DFT results

Crystal & Space group & Case & Theory & Remark & Result \\
\hline
vacancy-compensated Sr-doped Pca2₁ HfO2, Sr on 3.12% of cation sites and vacancies on 1.56% of O sites & - & stress-free, one quasi-random Hf31SrO63 cell & HSE06 & not checked against measurements & VRH bulk modulus 209 GPa; modulus of rigidity (Hill average) 110 GPa \\
cation-deficient wurtzite Al0.75Sc0.25N with 2.08% of cation sites vacant to compensate Hf on 6.25% of cation sites & - & (0001) film at -2% biaxial strain, one quasi-random Al32Sc12Hf3N48 cell, single domain & PBEsol & not checked against measurements & elastic constant C11 302 GPa; elastic constant C12 164 GPa; elastic constant C13 129 GPa; elastic constant C33 221 GPa; elastic constant C44 86 GPa \\
gas-phase dissociation GeH3(NEtMe) → GeH3 + NEtMe & - & - & r2SCAN-D4//ωB97X-D3(BJ) & not checked against measurements & bond dissociation energy at 0 K 2.68 eV \\
reaction Ti(CH3)(Cp)* → Ti(Cp)* + CH3* on Si-terminated TiSi(210) (axes b < c < a) & - & - & harmonic transition-state theory on r2SCAN+rVV10//rev-vdW-DF2 & the same calculation in rev-vdW-DF2 missed its lab check on barriers & log10 of the forward rate coefficient in s⁻¹ at 200 °C 1.7; log10 of the forward rate coefficient in s⁻¹ at 300 °C 3.9; log10 of the forward rate coefficient in s⁻¹ at 400 °C 5.4; base-10 logarithm of the per-site reverse rate constant in s⁻¹ at 300 °C and unit coverages 8.9 \\
elementary step SiBr2N(CH3)2* + * → N(CH3)2* + SiBr2* on Si-terminated TaSi2(10-12) & - & - & rev-vdW-DF2 & this method missed its lab check & activation energy from the adsorbed reactant 0.75 eV \\
the aqueous cleavage of the Si-C bond of SiF3-CH3 (a cluster model of a low-k organosilicate) by HF2⁻ & - & 4 further explicit waters, etchant at 1 mol/L, associative path & B3LYP-D4/C-PCM & this method missed its lab check & Gibbs energy change at 25 °C on going from the structure at the foot of the ωB97M-V barrier to the one at its top 133.5 kJ/mol \\
dimer-reconstructed (100) face of Si0.5Ge0.5 with OH bound to each dimer's silicon atom and H to its germanium partner, alternating sides along the row & - & etch step (*Ge)2(*GeH)Si(OH) + HF(g) + H2O(g) → (*Ge)2(*GeH)SiF + H2O(g) + H2O(g) (HF replacing OH, with H2O as the proton's relay), at the Si that starts bonded to O at 1.66, Ge at 2.39, Ge at 2.39 and Ge at 2.46 Å, whose 1.66 Å bond breaks, 1.22 nm² cell & HSE06-D3(BJ)//r2SCAN+rVV10 with a CCSD(T) cluster correction & not checked against measurements; one random arrangement of the alloy & coadsorption energy E_coads of both reactant molecules (negative = bound) -1.09 eV; energy of reaction for infinitely separated reactants and products -0.35 eV; final-state energy relative to the separated reactants (products still adsorbed) -1.09 eV; energy to remove the two co-adsorbed product molecules to the gas phase 0.74 eV \\
4H-CSi & - & defect pair of a C monovacancy and C-site F, 4H polytype, charge 0, spin 1/2, on the quasi-cubic site of C and the quasi-cubic site of C, about C1 symmetry, nucleus: Si with 4 C at 1.85 to 1.90 Å, 2.9 Å from the atom with the most spin & HSE06 & - & atomic spin population (Voronoi partitioning) 0.027 electrons; integrated s spin density inside the atomic PAW sphere 0.003 electrons; p-projected spin magnetization within the atom's PAW sphere 0.004 electrons; d-orbital spin population in the atom's PAW sphere 0.006 electrons \\
neutral Zn atom interacting with a second neutral Zn atom in vacuum & - & lowest electronic state found, spin-unrestricted & scalar-relativistic LDA & unlike r2SCAN's & 2M_S at R = 0.45 Å 0.00; 2M_S at R = 1.3 Å 0.00; 2M_S at R = 1.4 Å 0.00 \\
adsorbate-free Ir(111) & - & reaction N2H4 → NH2* + NH2* (dissociative adsorption), 1.02 nm² cell & r2SCAN+rVV10 & - & transition-state interatomic distance of the N–N bond broken in the reaction 1.94 Å; lower bound on the imaginary frequency of the transition state 315 1/cm \\
diamond-cubic Ge & Fd-3m, no. 227 & C in an interstitial position, charge +1, 1 unpaired electron, no free-carrier scattering, 1e20 defects/cm³ & HSE06 (partly with r2SCAN force constants) + T-matrix and Boltzmann transport & the same calculation in r2SCAN missed its lab check on dopants that give free carriers; leaves out scattering by the defect's spin or reorientation; rough, as its electronic state depends on the k-points & loss of lattice thermal conductivity (LTC) at 300 K 43 %; 300 K thermal resistivity rise due to defects 11 m K/kW \\
neutral Fe atom interacting with a neutral Pt atom in vacuum & - & lowest electronic state found, relative to the separate atoms & scalar-relativistic CCSD(T) & not checked against measurements; lacks spin-orbit coupling, which matters here; less sure, as one determinant describes the pair poorly & pair potential V(r) at r = 1.6 Å 6.091 eV; pair potential V(r) at r = 1.8 Å -0.027 eV; pair potential V(r) at r = 2 Å -2.215 eV \\
InGaZnO4 in the amorphous state & - & O atom (bonded to 2 In and 2 Ga; 3.59 Å from the defect) at interstitial H (charge -1; as a hydroxyl; nearest metals Ga at 2.5 Å, In at 2.6 Å, Zn at 2.8 Å, Zn at 2.9 Å and In at 3.1 Å) & r²SCAN & such values missed their lab check; a learned potential made the glass; it may ionize in a larger cell; metals trap two of the electrons, and in HSE06 such forms are almost never as stable as charge +1 & C_Q (e²qQ/h) of ¹⁷O 2.52 MHz; quadrupolar asymmetry parameter η_Q 0.69 \\
the reaction CHCNH2* → CCNH2* + H* on Ni/Si-terminated NiSi(111) & - & - & harmonic transition-state theory on r2SCAN+rVV10//rev-vdW-DF2 & the same calculation in rev-vdW-DF2 missed its lab check on barriers & log10 of the forward rate coefficient in s⁻¹ at 200 °C -5.0; log10 of the forward rate coefficient in s⁻¹ at 300 °C -1.8; log10 of the forward rate coefficient in s⁻¹ at 400 °C 0.4; base-10 logarithm of the per-site reverse rate constant in s⁻¹ at 300 °C and unit coverages -0.4; log10 of the reactive sticking coefficient at 300 °C 0.0 \\
monoclinic HfO2 & P21/c & In on Hf's site, charge 0, spin 1/2, about C1 symmetry, nucleus: O with 2 Hf at 2.03 to 2.08 Å and 1 In at 2.09 Å, 2.72 Å from the atom with the most spin & DD-PBE0 on HSE06 geometries & a lower, rearranged state exists & ¹⁷O Fermi contact term -6.05 MHz; electron–nuclear dipolar coupling constant T for ¹⁷O (A∥ = A_iso + 2T) -5.33 MHz; oxygen-17 quadrupole coupling constant (QCC) -2.54 MHz; atomic spin population (Voronoi partitioning) 0.029 electrons \\
Ni adatom on Si-terminated fluorite NiSi2(311) & - & ideal cut, lowest-energy termination & r2SCAN + transition-state theory with r2SCAN vibrations & this method missed its lab check on pure metals' adatoms; its lowest form is Ni on Si's site plus Si adatom; which defect holds an off-stoichiometry is unsure; a lower path may exist; a lower form of the defect may exist; this ideal face wouldn't be stable in equilibrium & base-10 logarithm of the surface mass-transport coefficient δD in cm³ s⁻¹ across [0-11] at 100 °C, stoichiometric material -45.4; base-10 logarithm of the surface mass-transport coefficient δD in cm³ s⁻¹ across [0-11] at 300 °C, stoichiometric material -32.8; base-10 logarithm of the surface mass-transport coefficient δD in cm³ s⁻¹ across [0-11] at 400 °C, stoichiometric material -29.4 \\